DFT results

Within DFT-r2SCAN, La₆Gd₂O₁₁ (Pm) is found to have a density of 6.77 g/cm³, an energy above competing phases of 39 meV/atom and a cohesive energy of 6.83 eV/atom.